Computed values

According to harmonic transition-state theory on RPBE//rev-vdW-DF2, the reaction Cu(hfac)(vtms)* → Cu(vtms)* + hfac* on Al-terminated θ-CuAl2(001) precovered with 15.9 Al per nm² (1.83 nm² cell, hfac: hexafluoroacetylacetonate, vtms: vinyltrimethylsilane, SiC5H12) (remark: the surface itself rearranges; a bond is so stretched that an adsorbate may be little more than its pieces; an adsorbed state may be short-lived; it may split as it lands; the saddle has no imaginary mode on a rigid slab; may be too fast, as any rise to the separated fragments isn't counted) has a log10 of the forward rate coefficient in s⁻¹ at 200 °C of 13.0, a log10 of the forward rate coefficient in s⁻¹ at 300 °C of 12.9 and a log10 of the forward rate coefficient in s⁻¹ at 400 °C of 12.9.
At the transition-state theory on optB88-vdW//r²SCAN+rVV10 level, SiCl4 adsorbed on amorphous SiO$_{2}$ with 4.1 OH/nm² (supercell area of 1.45 nm²) (remark: not checked against measurements; one patch of a glass that a learned potential made; the reference surface relaxed to a lower form; the slab has a lower form) shows an activation energy of non-dissociative desorption at 250 °C (Arrhenius) of 0.67 eV, a decadic logarithm of the molecular desorption rate constant in s⁻¹ at 150 °C of 7.7, a decadic logarithm of the molecular desorption rate constant in s⁻¹ at 250 °C of 9.3, a decadic logarithm of the molecular desorption rate constant in s⁻¹ at 350 °C of 10.3 and a decadic logarithm of the molecular desorption rate constant in s⁻¹ at 450 °C of 11.0.
At the r²SCAN-D4//PBE0-D3(BJ) level, the gas-phase reaction Be(OtBu)2 → Be(OH)(OtBu) + Me2C=CH2 (remark: not checked against measurements) shows a ΔH_298K for the reaction of 61.6 kJ mol⁻¹.
According to r²SCAN+rVV10, a surface In atom (bonded to 4 O, and to I of the adsorbate; 1.1 Å below the adsorbate-free surface's top heavy atom) beside intact adsorbed SiH2I2 on bare amorphous InGaZnO4 (coverage 0.86 per nm²) (remark: one small patch, and a learned potential made the glass; at best metastable, as a reacted form is lower) has a d$_{min}$(In–O) of 1.98 Å, a largest bond length d(In–O) of 2.37 Å and an In–I bond length to the adsorbate of 3.16 Å.
According to RPBE, a Ge DB backed by three Ge atoms near the Ge(001)/GeO$_{2}$ interface (1.5 Å into the Ge from interface 2, total charge 0, reaction: Ge• + HF → Ge-F + H) (remark: one path at one site in one model; the released atom ends up bonded, not free; more than one step, with one saddle converged; not checked against measurements) has an activation energy for the reverse reaction, E$_{a}$,r of 0.54 eV.
According to r²SCAN on r²SCAN+rVV10 geometries, a Cl atom (bonded to Hf of the surface; accepting an H bond from O) of reacted ZrCl4 (split into Cl3Zr (on Hf and O) and Cl (on Hf)) on hydroxylated monoclinic HfO$_{2}$(-111) surface (2.3 terminal OH/nm², 2.3 bridging OH/nm²) (coverage = 0.76/nm2) (remark: other products may be lower) has a Bader atomic charge q(Cl) in the electronic ground state of -0.68 e, a Cl Bader charge (core-hole state, incl. hole charge) of 0.05 e and a screening electrons gained by the adsorbate with the core hole (Bader count, which overstates charge transfer) of 0.24.
At the transition-state theory on r²SCAN+rVV10 level, pivalic acid adsorbed on a-Si$_{3}$N$_{4}$ with an areal density of 4.3 per nm² for NH$_{2}$ and 4.3 per nm² for NH (1.16 nm² supercell, gas pressure 10 Pa) (remark: not checked against measurements; one patch of a glass that a learned potential made; the slab has a lower form) shows a log10 θ$_{eq}$ of the intact molecule at 250 °C, neglecting reactions of -3.8.
According to LAK on r²SCAN geometries, an In atom (bonded to 5 O at 2.09 to 2.21 Å) in a-In–Ga–Zn–O with cation ratio In:Ga:Zn = 3:1:1 (defect-free, melt-quenched sample 1) (remark: such values missed their lab check, which had only other elements; a learned potential made the glass) has a nuclear quadrupole interaction constant C_Q(¹¹⁵In) of -88 MHz.
According to RPBE + dilute-defect thermodynamics, calcium displaced off-center from the aluminum lattice site in tetragonal Al$_{4}$Ca (space group #139) (Al 4e site) (remark: not checked against measurements; may depend on the cell's size) has an effective defect formation energy in the stoichiometric compound at low temperature of 3.18 eV.
At the DFT (r2SCAN) level, a fluorine–hydrogen defect pair (F$_\text{i}$–H$_\text{i}$) in monoclinic ZrO$_{2}$ (space group #14) (charge 0, C1 symmetry, local vibrational mode: the 2nd highest of 2, a bend or wag of H across its bond to O) (remark: the structure may be metastable in r2SCAN) shows a harmonic wavenumber of 903 cm-1 and a harmonic vibrational frequency with ¹⁸O substituted for ¹⁶O at an O site 0.97 Å from the defect H atom of 898 cm-1.
At the r²SCAN+rVV10 level, antipolar orthorhombic HfO$_{2}$ (Pbca) with 6.25 cat.% Gd, 3.12 cat.% Si and charge-compensating oxygen vacancies (1.56% of O sites) (σ = 0, single SQS configuration, Hf$_{29}$Gd$_{2}$SiO$_{63}$) shows a V/N$_{cation}$ of 33.27 Å3.
According to r²SCAN+rVV10, a shorted capacitor of wurtzite Al0.67Sc0.33N (0001) on Pt(111) and under Al(111) (8 cation planes thick, ordered alloy with zigzag chains of the rarer cation, fcc Pt and fcc Al strained to fit the film, abrupt single-domain model, polarized away from the top interface, planes counted from the interface that the polarization points away from) (remark: not checked against measurements; an electrode reconstructed) has a layer-projected DOS at the Fermi energy, cation layer 7 of 0.0093 per eV per cation and a layer-projected DOS at the Fermi energy, cation layer 8 of 0.019 per eV per cation.
According to DFT (r2SCAN), cubic CoSi$_{2}$ (space group #225) (fluorite phase, relaxed tensile test along [111], constant confining pressure of 8 GPa, σ and ε referenced to the hydrostatically compressed crystal) (remark: the structure may change to another form before the highest stress) has a separation of the neighboring silicon atoms pulled apart most under tensile loading to 10% strain of 2.838 Å, a separation of the neighboring silicon atoms pulled apart most under tensile loading to 12.5% strain of 2.886 Å, a separation of the neighboring silicon atoms pulled apart most under tensile loading to 15% strain of 2.929 Å, a separation of the neighboring silicon atoms pulled apart most under tensile loading to 17.5% strain of 2.974 Å, a separation of the neighboring silicon atoms pulled apart most under tensile loading to 20% strain of 3.010 Å and a separation of the neighboring silicon atoms pulled apart most under tensile loading to 22.5% strain of 3.047 Å.
At the transition-state theory on optB88-vdW//r²SCAN+rVV10 (no better than guessing on published processes) level, the initial uptake of methoxo(methyl)bis(methylcyclopentadienyl)hafnium after the inhibitor acetic acid (100 Pa; a layer with a one-molecule gap in each cell wherever it stays) on W(110) (bare) against a-Si$_{3}$N$_{4}$ terminated by NH$_{2}$ at 4.3 per nm² and NH at 4.3 per nm² (precursor gas at 10 Pa) (remark: r2SCAN+rVV10 missed its lab check on sticking probabilities; first steps on ideal surfaces, not a film's selectivity; one patch of a glass that a learned potential made; the slab has a lower form; this approach missed its lab check on selectivity; uptake on Si3N4 may be too low; uptake on W(110) is rough) shows a log10 of the W(110)/Si$_{3}$N$_{4}$ uptake rate ratio at 150 °C of -9.2, a log10 of the W(110)/Si$_{3}$N$_{4}$ uptake rate ratio at 250 °C of -7.4 and a log10 of the W(110)/Si$_{3}$N$_{4}$ uptake rate ratio at 350 °C of -6.1.
At the HSE06 (partly with r²SCAN force constants) + T-matrix and Boltzmann transport level, lithium at the zinc position (Li$_\text{Zn}$) in zincite (ZnO) (defects of charge -1, no scattering by free electrons or holes, mean over crystal directions) (remark: the same calculation in r2SCAN missed its lab check on dopants that give free carriers; the defect's scattering is probably a little low) shows a lattice thermal conductivity κ$_{L}$ (300 K, 1e17 defects/cm³) of 54.1 W/m-K, a lattice thermal conductivity (LTC) with 1 × 10^18 defects/cm^3 at room temperature of 54.0 W/m-K, a lattice thermal conductivity at room temperature for a defect concentration of 1 × 10¹⁹ cm⁻³ of 52.8 W/m-K, a lattice thermal conductivity κ$_{L}$ (300 K, 1e20 defects/cm³) of 44.2 W/m-K and a lattice thermal conductivity at room temperature for a defect concentration of 1 × 10²¹ cm⁻³ of 22.3 W/m-K.
At the rev-vdW-DF2 on r²SCAN+rVV10 geometries level, the reaction Si-N + HF → Si-F + H-N of one molecule with one Si-N bond in Si$_{44}$N$_{62}$H$_{26}$ supercell representing amorphous SiN:H with 20 at% H (min. found across such bonds) (remark: the same calculation in r2SCAN+rVV10 missed its lab check on reaction energies; the glass is a bond-switching model) shows an overall reaction energy from the free gas molecule and guest-free glass to the product (negative if downhill) of -1.48 eV.
According to ωB97M(2)//PBE0-D3(BJ), the gas-phase reaction AlCl2(NC4H8) → AlCl2 + NC4H8 (NC4H8: pyrrolidino) (remark: not checked against measurements) has a BDE_298 of 389.2 kJ mol⁻¹.
According to DFT (r2SCAN), cubic AuAl$_{2}$ (space group #225) (fluorite structure, uniaxial tension along [100], all other stress components relaxed) has a true tensile stress at 1% strain of 0.76 GPa, a true tensile stress at 2.5% strain of 1.86 GPa, a true tensile stress at 5% strain of 3.70 GPa, a true tensile stress at 7.5% strain of 5.43 GPa, a true tensile stress at 10% strain of 7.13 GPa and a true tensile stress at 12.5% strain of 9.11 GPa.
According to PBEsol ΔSCF on r²SCAN+rVV10 geometries, a Cl atom (bonded to Si; Cl-Si 2.18 Å) of intact adsorbed SiH2Cl2 on NH$_{2}$/H-terminated Si(100)-(2×1) (one of each per dimer, all NH$_{2}$ on the same side of the dimer row) (coverage = 0.85/nm2) (remark: its lab check passed, but had no case like this; at best metastable, as a reacted form is lower) has a Cl 2p3/2 core-level binding energy (CLBE, from the surface's pre-adsorption vacuum level, aligned to one measured peak) of 202.73 eV.
At the r²SCAN+rVV10 level, tetragonal (P42/nmc) ZrO2 with Se on 6.25% of the anion sites (no applied stress or strain, modeled with a Zr$_{32}$O$_{60}$Se$_{4}$ cell) (remark: the tetragonal cell is distorted, and is tetragonal only on average) shows a mean q$_{B}$(Zr) of 2.64 e, a mean q$_{B}$(O) of -1.34 e and a mean q$_{B}$(Se) of -1.03 e.
At the harmonic transition-state theory on RPBE//rev-vdW-DF2 level, the Langmuir–Hinshelwood step acac(a) + CH$_{3}$CH$_{2}$OH(a) → Hacac(a) + CH$_{3}$CH$_{2}$O(a) over Ni(111) (Hacac: acetylacetone (enol), acac: acetylacetonate) shows a log10 k$_{b}$ (s⁻¹ per site, unit coverages) at 300 °C of 9.4.
According to hybrid DFT (HSE06), the chlorine-on-oxygen substitutional defect in amorphous indium-gallium-zinc oxide (In:Ga:Zn molar ratio of 5:1:6) (n-type limit (E$_{F}$ at the CBM), ½Cl$_{2}$ and ½O$_{2}$ reservoirs, O site with pre-defect bonds Zn–O 1.94, 1.97, 2.03 Å and In–O 2.10 Å) (remark: a learned potential made the glass; not checked against measurements; one site in one model) has a formation energy in charge state +1 of 1.36 eV.
At the DFT (r2SCAN) level, an O atom (bonded to 2 Ga and 1 Zn; 3.06 Å from the defect) at an O vacancy (charge 0; the missing O was bonded to 1 In, 1 Ga and 1 Zn; nearest metals Ga at 1.6 Å, Zn at 1.8 Å, In at 2.0 Å, Zn at 3.4 Å and Ga at 3.5 Å) in a-In–Ga–Zn–O with cation ratio In:Ga:Zn = 1:2:1 (remark: such values missed their lab check; a learned potential made the glass) shows a C_Q (e²qQ/h) of ¹⁷O of 5.22 MHz and a quadrupolar asymmetry parameter η$_{Q}$ of 0.35.
At the scalar-relativistic LDA level, an isolated pair of neutral Ca and I atoms (lowest electronic state found, relative to the separate atoms) (remark: not checked against measurements) shows a pair potential V(r) at r = 0.6 Å of 1035.5 eV, a pair potential V(r) at r = 0.7 Å of 618.0 eV, a pair potential V(r) at r = 0.8 Å of 395.6 eV, a pair potential V(r) at r = 0.9 Å of 264.8 eV, a pair potential V(r) at r = 1 Å of 181.9 eV and a pair potential V(r) at r = 1.1 Å of 125.3 eV.